First-principles data

With HSE06//r²SCAN+rVV10, we obtain for 4H-SiC(000-1) with one H on each top C atom, after adsorbing 2.0 HCl per nm² (cell area 0.98 nm²) (remark: a rebuilt layer, which a real surface needn't reach; on the hexagonally stacked one of this polytype's two terraces; r2SCAN+rVV10 missed its lab check on level shifts) a vacuum level offset between the modified and unmodified surfaces (modified minus unmodified), referenced to the bulk-like region of the slab of 1.34 eV. Calculations on Br-adsorbed InP(110) (θ = 5.4 Br/nm², initially adsorbate-free surface) (cell area 1.47 nm²) with RPBE//r²SCAN+rVV10 (remark: a rebuilt layer, which a real surface needn't reach; r2SCAN+rVV10 missed its lab check on level shifts) yield a vacuum level offset between the modified and unmodified surfaces (modified minus unmodified), referenced to the bulk-like region of the slab of 1.25 eV. Calculations on GaN(10-10), with one OH on each top Ga and one H on each top N, after replacing 6.1 OH per nm² by Cl (0.99 nm² cell) with HSE06//r²SCAN+rVV10 yield a vacuum level offset between the modified and unmodified surfaces (modified minus unmodified), referenced to the bulk-like region of the slab of 1.25 eV. With RPBE//r²SCAN+rVV10, we obtain for initially bare α-quartz SiO2(0001), closed by siloxane bridges, after adsorbing 2.8 HBr per nm² (1.44 nm² cell) (remark: a rebuilt layer, which a real surface needn't reach) a vacuum level offset between the modified and unmodified surfaces (modified minus unmodified), referenced to the bulk-like region of the slab of -0.29 eV. With RPBE//r²SCAN+rVV10, we obtain for tetragonal SrTiO3(001) with a SrO top layer, initially bare, after 5.0 HF per nm² are adsorbed (cell area 1.21 nm²) (remark: a rebuilt layer, which a real surface needn't reach) a vacuum level offset between the modified and unmodified surfaces (modified minus unmodified), referenced to the bulk-like region of the slab of 2.51 eV. With r²SCAN+rVV10, we obtain for initially bare (110)-oriented GaAs after a surface uptake of 2.2 × 10¹⁴ HBr/cm² (cell area 1.35 nm²) (remark: this method missed its lab check on level shifts) a vacuum level offset between the modified and unmodified surfaces (modified minus unmodified), referenced to the bulk-like region of the slab of 0.61 eV. With RPBE//r²SCAN+rVV10, we obtain for fluorinated anatase TiO2(101) slab with 5.2 terminal F nm⁻² and 5.2 bridging F nm⁻², in which 0.9 O nm⁻² have been exchanged, each for 2 F (cell area 1.16 nm²) (remark: a rebuilt layer, which a real surface needn't reach) a vacuum level offset between the modified and unmodified surfaces (modified minus unmodified), referenced to the bulk-like region of the slab of -0.25 eV. With RPBE//r²SCAN+rVV10, we obtain for initially bare amorphous Al2O3, after replacing 9.9 O per nm² by S (1.11 nm² cell) (remark: a rebuilt layer, which a real surface needn't reach; one patch of a glass that a learned potential made; the slab may be too thin) a vacuum level offset between the modified and unmodified surfaces (modified minus unmodified), referenced to the bulk-like region of the slab of 1.84 eV. Calculations on a rearranged form of amorphous Si3N4 with F and NH, after adsorbing 6.9 HF per nm² (1.16 nm² cell) with r²SCAN+rVV10 (remark: a rebuilt layer, which a real surface needn't reach; one patch of a glass that a learned potential made) yield a vacuum level offset between the modified and unmodified surfaces (modified minus unmodified), referenced to the bulk-like region of the slab of -0.17 eV. Calculations on Si(100)-(2×1), with one H on each dimer atom, after adsorbing 2.5 HF per nm² (1.18 nm² cell) with RPBE//r²SCAN+rVV10 (remark: a rebuilt layer, which a real surface needn't reach; r2SCAN+rVV10 missed its lab check on level shifts) yield a vacuum level offset between the modified and unmodified surfaces (modified minus unmodified), referenced to the bulk-like region of the slab of 0.37 eV. Calculations on initially clean rutile SnO2(110) with 3.1 adsorbed HBr molecules per nm² (cell area 1.29 nm²) with RPBE//r²SCAN+rVV10 (remark: sensitive to the slab's thickness) yield a vacuum level offset between the modified and unmodified surfaces (modified minus unmodified), referenced to the bulk-like region of the slab of -0.03 eV.